Calculated properties

beta-gallium oxide, substitutional Mg impurity at the Ga site next to a substitutional Mg impurity at the Ga site, charge 0, spin 1, on the Ga site with 4 O at a mean 1.84 Å and the Ga site with 6 O at a mean 2.00 Å, about C1 symmetry, nucleus: Ga with 4 O at 1.82 to 1.88 Å, 1.88 Å from the atom with the most spin by DD-PBE0 on HSE06 geometries (remark: the isotropic part lacks core polarization) -> Fermi contact term for ⁶⁹Ga -38.2 MHz, ⁶⁹Ga anisotropic hyperfine parameter b (A∥ = a + 2b) -0.57 MHz
gallium nitride, substitutional Mn impurity at the Ga site next to a substitutional S impurity at the N site, charge 0, spin 5/2, about Cs symmetry, nucleus: Ga with 4 N at 1.90 to 1.96 Å, 3.22 Å from the atom with the most spin, mean of 2 alike by PBEsol on HSE06 geometries (remark: the isotropic part lacks core polarization) -> Fermi contact term for ⁶⁹Ga 16.7 MHz, ⁶⁹Ga anisotropic hyperfine parameter b (A∥ = a + 2b) 0.76 MHz